WMoP2I2 (P-6m2)
functional: LDA (VWN)
near-Fermi-level density of states (DOS, window half-width ≈ 0.2 eV): 0.661 states/eV per atom

Nb3TiO8 (No. 12), biaxial ε_∥ = -4.5%, (001) plane
functional: PBE
length of lattice vector a: 9.277 Å
unit-cell edge length b: 5.686 Å
unit-cell parameter c: 5.102 Å
mass density: 5.609 g/cm³
mean nearest-neighbour (NN) spacing: 2.007 Å
distance from titanium to the closest atom in its first coordination shell: 1.998 Å

InScAl2O6 (No. 8)
functional: r2SCAN
length of lattice vector a: 11.90 Å
unit-cell edge length b: 3.118 Å
unit-cell parameter c: 5.869 Å
mass density: 4.749 g/cm³
mean nearest-neighbour (NN) spacing: 1.880 Å
angle between the a and c axes of the conventional cell: 96.05 deg

Ga5AlN6 (No. 157)
functional: PBEsol
calculated band gap E_g: 2.2 eV

Zr2S3Se (P3m1)
functional: PBE+D3(BJ)
elastic stiffness coefficient c13: 9.14 GPa
elastic stiffness coefficient c33: 46.21 GPa
elastic stiffness coefficient c44: 12.89 GPa
Voigt-Reuss-Hill Poisson ratio ν_VRH: 0.215

Na3AlF6 (Fm-3m)
functional: HSEsol
calculated band gap E_g: 8.3 eV

germanium disulfide (GeS2), 2D sheet, in-plane strain: -0.8%, biaxial
functional: PBE
energy relative to the unstrained structure: 1.665 meV per atom
mean normal membrane stress (tension positive): -0.604 N/m

Hf4Ni7Ge6 (No. 229), biaxial ε_∥ = +3%, (001) plane
functional: r2SCAN
near-Fermi-level density of states (DOS, window half-width ≈ 0.4 eV): 0.697 states/eV per atom
energy relative to the unstrained structure: 17.41 meV per atom
half-trace of the in-plane stress tensor (compression negative): 6.507 GPa

ordered LiCl0.75Br0.25 (No. 12), biaxial ε_∥ = -1.2%, (010) plane
functional: PBEsol
energy relative to the unstrained structure: 1.297 meV per atom
half-trace of the in-plane stress tensor (compression negative): -0.893 GPa

PdNi3Si4 (No. 6), uniaxially strained by -2% along [001]
functional: PBEsol
near-Fermi-level density of states (DOS, window half-width ≈ 0.2 eV): 0.265 states/eV per atom
energy relative to the unstrained structure: 2.385 meV per atom
σ (uniaxial, tension positive): -3.021 GPa

B2 TmMg (Pm-3m)
functional: LDA
ΔE_f: -0.1 eV atom⁻¹

Ga3AlPAs3 (No. 38), +1.6% [010] uniaxial strain, lateral dimensions fixed
functional: HSE06@PBE
calculated band gap E_g: 1.3 eV